Simulation summary

Within r²SCAN, Ni<sub>2</sub>Cu<sub>5</sub> (R-3m) is found to have a density of states N(E) averaged over approximately E<sub>F</sub> ± 0.2 eV of 0.622 states/eV per atom, a spin polarization P close to the Fermi level of -52.33 % and a largest on-site spin moment of 0.632 μ_B.
Within MS-PBEl, Ir<sub>3</sub>PtNi<sub>2</sub> (P3m1) is found to have a density of states N(E) averaged over approximately E<sub>F</sub> ± 0.2 eV of 0.920 states/eV per atom, a spin polarization P close to the Fermi level of -8.46 % and a largest on-site spin moment of 1.055 μ_B.
Within PBEsol, Ni<sub>5</sub>GaP (P4/mmm) (biaxial ε<sub>∥</sub> = +1%, (100) plane) is found to have a density of states N(E) averaged over approximately E<sub>F</sub> ± 0.2 eV of 0.186 states/eV per atom, an energy relative to the unstrained structure of 2.048 meV per atom and a mean in-plane stress (negative in compression) of 2.988 GPa.
Within r²SCAN, PtAuO2 (P2/m) (-3% uniaxial strain along [001]) is found to have a density of states N(E) averaged over approximately E<sub>F</sub> ± 0.2 eV of 0.361 states/eV per atom, an energy relative to the unstrained structure of 5.948 meV per atom and a stress along the uniaxial loading direction (positive for tension) of -3.993 GPa.
MnGa<sub>2</sub>Al<sub>6</sub> (P-62m) (+2% [0001] uniaxial strain) was studied in mBEEF (remark: doubtful), where its density of states N(E) averaged over approximately E<sub>F</sub> ± 0.2 eV equals 0.332 states/eV per atom.
Au<sub>3</sub>InSn<sub>3</sub>Bi (Pmmm) was studied in PBEsol, where its density of states N(E) averaged over approximately E<sub>F</sub> ± 0.2 eV equals 0.429 states/eV per atom.
PtCu<sub>5</sub>Al<sub>4</sub> (P3m1) (-3.6% equibiaxial strain in (0001), other strain components zero) was studied in HSE06, where its density of states N(E) averaged over approximately E<sub>F</sub> ± 0.2 eV equals 0.318 states/eV per atom, its energy relative to the unstrained structure equals 37.46 meV per atom and its mean in-plane stress (negative in compression) equals -12.99 GPa.
Ba<sub>2</sub>ScBiN<sub>6</sub> (P4/mmm) (+2.4% axial strain along [110] at fixed cross-section) was studied in MGGAC, where its density of states N(E) averaged over approximately E<sub>F</sub> ± 0.2 eV equals 1.080 states/eV per atom.
Re3Ir (Pm-3m) was studied in BEEF-vdW, where its density of states N(E) averaged over approximately E<sub>F</sub> ± 0.2 eV equals 0.775 states/eV per atom, its Fermi-surface average of v<sub>F</sub> equals 5.287 10⁵ m/s, its Hill shear modulus equals 204.7 GPa, its VRH Young's modulus equals 517.2 GPa, its elastic stiffness constant C<sub>11</sub> equals 543.0 GPa and its elastic stiffness constant C<sub>12</sub> equals 274.6 GPa.
RhNiCuAl (Pmmm) was studied in WC, where its density of states N(E) averaged over approximately E<sub>F</sub> ± 0.2 eV equals 0.424 states/eV per atom and its Fermi-surface average of v<sub>F</sub> equals 3.437 10⁵ m/s.
Within r²SCAN, SrMgHg<sub>2</sub>In<sub>2</sub> (P-3m1) is found to have a density of states N(E) averaged over approximately E<sub>F</sub> ± 0.2 eV of 0.381 states/eV per atom.
Mo<sub>2</sub>ZnN (P6<sub>3</sub>/mmc) was studied in r²SCAN, where its density of states N(E) averaged over approximately E<sub>F</sub> ± 0.2 eV equals 0.357 states/eV per atom, its Hill shear modulus equals 91.01 GPa, its VRH Young's modulus equals 241.8 GPa, its elastic stiffness constant C<sub>11</sub> equals 337.0 GPa, its elastic stiffness constant C<sub>12</sub> equals 234.0 GPa and its elastic stiffness constant C<sub>13</sub> equals 142.1 GPa.
Ti3Sn (Pm-3m) (+3.38% shear strain between [110] and [001]) was studied in OFR2, where its density of states N(E) averaged over approximately E<sub>F</sub> ± 0.2 eV equals 1.335 states/eV per atom, its energy relative to the unstrained structure equals 6.101 meV per atom and its tangential stress equals 3.253 GPa.
Within r²SCAN, Tl<sub>2</sub>CuCl<sub>2</sub>Br<sub>2</sub> (I4/mmm) (biaxial ε<sub>∥</sub> = -1%, (110) plane) is found to have a density of states N(E) averaged over approximately E<sub>F</sub> ± 0.2 eV of 0.486 states/eV per atom, an energy relative to the unstrained structure of 1.165 meV per atom and a mean in-plane stress (negative in compression) of -0.605 GPa.
Fe<sub>5</sub>GaSi<sub>2</sub> (I4/mmm) (lattice fixed to that of Fe<sub>5</sub>GaGe<sub>2</sub>) was studied in LDA, where its density of states N(E) averaged over approximately E<sub>F</sub> ± 0.2 eV equals 0.520 states/eV per atom, its spin polarization P close to the Fermi level equals 17.31 %, its largest on-site spin moment equals 2.263 μ_B, its magnetocrystalline anisotropy energy (positive for an easy axis) equals -0.007 meV per atom, its magnetocrystalline anisotropy constant K (K > 0 for an easy axis) equals -0.106 MJ/m³ and its m<sub>L</sub> (most magnetic element) equals 0.011 μ_B.
Within rev-vdW-DF2, 3R-TaS<sub>2</sub> (R3m) (+0.5% [1-100] uniaxial strain) is found to have a density of states N(E) averaged over approximately E<sub>F</sub> ± 0.2 eV of 0.784 states/eV per atom, a Fermi-surface average of v<sub>F</sub> of 2.594 10⁵ m/s, an energy relative to the unstrained structure of 0.242 meV per atom and a stress along the uniaxial loading direction (positive for tension) of 0.865 GPa.